Task: estimate the r2SCAN result for TiSi3O8 in P3m1, No. 156 (remark: doubtful: it includes the strain energy of another functional's geometry).
Answer: enthalpy of formation -3.04 eV/atom

Task: estimate the PBE result for Cd3HgZn2Se6 in P3m1, No. 156.
Answer: enthalpy of formation -0.57 eV/atom

Q: What does PBE+D3(BJ) give for GeSSe in P3m1, No. 156?
A: The enthalpy of formation is -0.25 eV/atom.

Task: estimate the PBEsol result for TiIrSi2 in P4/mmm, No. 123.
Answer: enthalpy of formation -0.56 eV/atom

Task: estimate the PBE result for LaZn2B in P6_222, No. 180.
Answer: enthalpy of formation 0.00 eV/atom

Task: estimate the PBEsol+D3(BJ) result for Ga4PNSb2 in I-4, No. 82 (remark: doubtful: it includes the strain energy of another functional's geometry).
Answer: enthalpy of formation -0.14 eV/atom

Q: What does r2SCAN give for α-tin monoxide in P4/nmm, No. 129 (relaxed from Cmce) (remark: doubtful: it includes the strain energy of another functional's geometry)?
A: The enthalpy of formation is -1.43 eV/atom.
Experiment gives it a formation enthalpy of -285.8 kJ/mol (romarchite).

Q: What does PBE give for IrPdSi2 in Pmm2, No. 25?
A: The enthalpy of formation is -0.51 eV/atom.